Computed values

With r2SCAN+rVV10, we obtain for the reaction Cl* + H* → HCl(g) (recombinative desorption) at neighbouring atoms of two dimers in one row (Ge-Cl and Ge-H) on otherwise clean 2×1-reconstructed Ge(001) under an in-plane strain of −1.5% (surface cell area 2.48 nm²) (remark: not checked against measurements) a reaction energy with products at infinite separation of 1.75 eV, a surface reaction energy excluding product desorption of 1.34 eV and a desorption energy of the gaseous product of 0.41 eV. Calculations on fluorinated rutile GeO2(110), with 5.6 terminal F and 5.6 bridging F per nm² with HSE06 ΔSCF on r2SCAN+rVV10 geometries (remark: its lab check passed, but had no case like this) yield an oxygen 1s ionisation energy (interior line, approx. 6 Å below the surface, relative to vacuum, calibrated against a single measured line) of 539.41 eV. With DFT-HSE06, we obtain for P on Ge's site next to a vacancy of Si in zinc-blende SiGe in F-43m (an ordered alloy, charge -2, spin 1/2, about Cs symmetry, nucleus: Si with 4 Ge at 2.40 to 2.41 Å, 6.22 Å from the atom with the most spin, mean of 2 alike) (remark: the isotropic part lacks core polarization) an isotropic HFCC of ²⁹Si of -7.65 MHz and an anisotropic part b of the silicon-29 hyperfine interaction (where A∥ = a + 2b) of -0.98 MHz. With r2SCAN-D4//ωB97X-D3(BJ), we obtain for the gas-phase reaction e + Cl2O → ClO + Cl⁺ + 2e (remark: not checked against measurements) a thermochemical threshold at 0 K of 14.36 eV. Calculations on a free-standing (101) film of 8 cation layers cut from polar orthorhombic (Pca21) HfO2 (polar axis c, 1×2 cell, with 3 × (OH⁻ added on the positive face and H⁺ added on the negative face) per 73 Å² cell) with r2SCAN+rVV10 (remark: not checked against measurements) yield an interlayer separation Δz between cation planes 1 and 2 (plane 1 at the positive polar surface) of 1.723 Å, an interlayer separation Δz between cation planes 2 and 3 (plane 1 at the positive polar surface) of 1.759 Å, an interlayer separation Δz between cation planes 3 and 4 (plane 1 at the positive polar surface) of 1.799 Å, an interlayer separation Δz between cation planes 4 and 5 (plane 1 at the positive polar surface) of 1.814 Å, an interlayer separation Δz between cation planes 5 and 6 (plane 1 at the positive polar surface) of 1.793 Å and an interlayer separation Δz between cation planes 6 and 7 (plane 1 at the positive polar surface) of 1.852 Å. Calculations on a freestanding (10-10)-oriented film of wurtzite ZnO (P63mc, 6 cation layers thick) (2×1 supercell, 2 H2O adsorbed on each surface per 34 Å² cell) with r2SCAN on r2SCAN+rVV10 geometries (remark: the same calculation in r2SCAN+rVV10 missed its lab check) yield an E_surf (mean of both faces, relative to the crystal and free H2O at 0 K) of -0.21 J/m2 and a mean H2O uptake energy per molecule, relative to the adsorbate-free film (negative if downhill) of -1.390 eV. Calculations on the intermediate in the aqueous cleavage of the Si-O bond of Si(CH2Cl)(OH)2-OSiH3 (a cluster model of a low-k film or a silane's monolayer) by acid hydrolysis with H3O⁺ (3 further explicit waters, etchant at 1 mol/L, associative path; at this point: adduct) with ωB97M-V/SMD//B3LYP-D4 yield a Wiberg bond index (WBI) for the Si-O bond to the departing group of 0.41, an IAO-derived charge of the silicon center of 1.79 e and an IAO partial charge of the leaving oxygen atom of -0.84 e. Calculations on the electron-attachment-induced fragmentation of vapor-phase YH2(OH) into YH(OH)⁻ and neutral H with ωB97M-V//ωB97X-D3(BJ) (remark: not checked against measurements) yield a thermochemical threshold at 0 K of 2.32 eV. With DFT-PBEsol, we obtain for the oxygen monovacancy (V_O) in indium gallium zinc oxide (ZnInGaO4) in #160 (ordered cell, site: O (nearest neighbors 1 Ga, 3 In), charge state: 0) (remark: its small supercell probably lowers the symmetry; a lower structure may have been missed; this charge state may not be the stable one) a vacancy–In distance (2 nearest In atoms) of 2.14 Å, a 3rd shortest vacancy–In distance of 2.21 Å, a d(vacancy–Ga) for the closest Ga of 2.22 Å and a vacancy–O distance (3 nearest O atoms) of 2.59 Å. With CCSD(T)//ωB97X-D3(BJ), we obtain for the gas-phase dissociative electron attachment e⁻ + 2-C4F6 → CF3CCCF2⁻ + F (parent molecule: hexafluoro-2-butyne) (remark: not checked against measurements) a thermochemical threshold at 0 K of 2.74 eV. With DD-RSH-CAM, we obtain for B on Ca's site in CaF2 in Fm-3m (remark: a further charge may be stable; this method missed its lab check) a max. stable charge state q of 1 e. With PBEsol ΔSCF on r2SCAN geometries, we obtain for an O atom (bonded to 3 Hf at 2.03 to 2.15 Å; 3.9 Å into the monoclinic HfO2(010) from the electrode's outer plane) in a stack of monoclinic HfO2(010) sandwiched between Mo(110) electrodes with 5.6 additional O atoms/nm² (remark: atoms' shifts narrowly missed their lab check; one small model of the interface; the shift's zero is unsure by a few tenths of an eV) a ΔE_B(O 1s) relative to the m-HfO2(010) average taken 3–5.5 Å from the metal electrode of -0.37 eV, an initial-state component of the O 1s binding-energy shift, referenced to the average peak position in m-HfO2(010) between 3 and 5.5 Å from the metal of -0.37 eV and a final-state contribution to the O 1s core-level shift relative to the mean line 3 to 5.5 Å from the metal in monoclinic HfO2(010) of 0.00 eV.